bare Mo(110) surface, reaction Ru(EtCp)2 → C14H17Ru* + H* (by C-H scission; Ru(EtCp)2 = bis(ethylcyclopentadienyl)ruthenium) at a full inhibitor layer of pyridine (bound by pyridine → C5H4N* + ½ H2; 4.6 per nm²), 1.54 nm² supercell, gas pressure 10 Pa / transition-state theory on rev-vdW-DF2//r²SCAN+rVV10 (remark: not checked against measurements; the inhibitors move aside, over an unknown barrier; with estimated vibrations) / Arrhenius activation energy of the reaction from the adsorbed state (250 °C): 1.63 eV / log10 of the rate constant of the reaction from the adsorbed state in s⁻¹ (250 °C): -2.8 / log10 of the reverse rate constant in s⁻¹ (250 °C): 9.1 / log10 of the reaction probability per collision (250 °C): -15.7
non-crystalline Si3N4 with 4.3 surface NH2 and 4.3 surface NH per square nanometer, reaction [C5H8O2]H* + RuO4 → [C5H8O2]ORuO2(OH)* at a full inhibitor layer of pivalic acid (bound by tBuCOOH + NH2* → C5H9O2* + NH3; 3.4 per nm²), 1.16 nm² supercell, gas pressure 10 Pa / transition-state theory on HSE06-D3(BJ)//r²SCAN+rVV10 (remark: not checked against measurements; an unconfirmed saddle; its edge-sharing tetrahedra may be unusually reactive; its electronic state is in doubt; one patch of a glass that a learned potential made; the slab has a lower form; with estimated vibrations) / Arrhenius activation energy of the reaction from the adsorbed state (250 °C): 1.01 eV / log10 of the rate constant of the reaction from the adsorbed state in s⁻¹ (250 °C): 2.4
W(110), with half a layer of O in threefold hollows (2×1), reaction HfCp(NMe2)3 → C11H22HfN3* + H* (by C-H scission, on the surface's metal atoms; HfCp(NMe2)3 = (cyclopentadienyl)tris(dimethylamido)hafnium), 1.13 nm² cell, gas at 10 Pa / transition-state theory on optB88-vdW//r²SCAN+rVV10 (remark: r2SCAN+rVV10 missed its lab check on sticking probabilities; crowded by its periodic images; with estimated vibrations) / Arrhenius activation energy of the reaction from the adsorbed state (250 °C): 1.05 eV / log10 of the rate constant of the reaction from the adsorbed state in s⁻¹ (250 °C): 2.8 / log10 of the reverse rate constant in s⁻¹ (250 °C): 4.1 / log10 of the reaction probability per collision (250 °C): -6.3
amorphous SiO2 film surface with an areal OH density of 4.1/nm², reaction O-H* + InCp → O-In* + CpH (InCp = (cyclopentadienyl)indium), 1.45 nm² supercell, gas pressure 10 Pa / transition-state theory on r²SCAN+rVV10 (remark: this method missed its lab check on sticking probabilities; one patch of a glass that a learned potential made; the adsorbed and transition states count from slightly different forms of the surface; the slab has a lower form) / Arrhenius activation energy of the reaction from the adsorbed state (250 °C): 0.71 eV / log10 of the prefactor of the reaction from the adsorbed state in s⁻¹ (250 °C): 12.9 / log10 of the rate constant of the reaction from the adsorbed state in s⁻¹ (250 °C): 6.1
amorphous Al2O3 film surface with an areal OH density of 7.2/nm², reaction [C2H5S]* + MoCl5 → Cl* + [C2H5S]MoCl4 at a full inhibitor layer of ethanethiol (bound by EtSH + OH* → C2H5S* + H2O; 4.5 per nm²), 1.11 nm² supercell, gas pressure 10 Pa / transition-state theory on r²SCAN+rVV10 (remark: not checked against measurements; from a constrained structure, not a true saddle; one patch of a glass that a learned potential made; the slab has a lower form; with estimated vibrations) / Arrhenius activation energy of the reaction from the adsorbed state (400 °C): 0.36 eV / log10 of the prefactor of the reaction from the adsorbed state in s⁻¹ (400 °C): 13.2 / log10 of the rate constant of the reaction from the adsorbed state in s⁻¹ (400 °C): 10.5 / log10 of the reverse rate constant in s⁻¹ (400 °C): 10.4 / log10 of the reaction probability per collision (400 °C): -0.8
bare TiN(100), reaction TiI4 → TiI3* + I*, 1.16 nm² cell, gas at 10 Pa / transition-state theory on optB88-vdW//r²SCAN+rVV10 (remark: r2SCAN+rVV10 missed its lab check on sticking probabilities) / Arrhenius activation energy of the reaction from the adsorbed state (250 °C): 0.71 eV / log10 of the rate constant of the reaction from the adsorbed state in s⁻¹ (250 °C): 6.2 / log10 of the reverse rate constant in s⁻¹ (250 °C): 11.8 / log10 of the forward rate per site in s⁻¹, ignoring the reverse reaction (250 °C): 4.0
bare Ru(0001) surface, reaction [C4H8O3P]H* + RuO4 → [C4H8O3P]ORuO2(OH)* at a full inhibitor layer of butylphosphonic acid (bound by BuPO3H2 → PC4H10O3* + ½ H2; 5.7 per nm²), 1.57 nm² supercell, gas pressure 10 Pa / transition-state theory on rev-vdW-DF2//r²SCAN+rVV10 (remark: not checked against measurements; each molecule is taken to wait as the bound ion; the adsorbed precursor is ionized, so this holds only at about one per cell; the reference layer relaxed to a lower form; with estimated vibrations) / Arrhenius activation energy of the reaction from the adsorbed state (250 °C): 1.34 eV / log10 of the rate constant of the reaction from the adsorbed state in s⁻¹ (250 °C): -1.5
amorphous HfO2 film surface with an areal OH density of 6.7/nm², reaction aniline → aniline* (which only swaps a proton with the surface), 1.19 nm² supercell, gas pressure 10 Pa / transition-state theory on HSE06-D3(BJ)//r²SCAN+rVV10 (remark: r2SCAN+rVV10 missed its lab check on sticking probabilities; one patch of a glass that a learned potential made; the saddle may be that of another motion; the step only swaps a proton, and leaves the molecule whole; with estimated vibrations) / Arrhenius activation energy of the reaction from the adsorbed state (250 °C): 1.12 eV / log10 of the rate constant of the reaction from the adsorbed state in s⁻¹ (250 °C): 2.3 / log10 of the forward rate per site in s⁻¹, ignoring the reverse reaction (250 °C): 1.9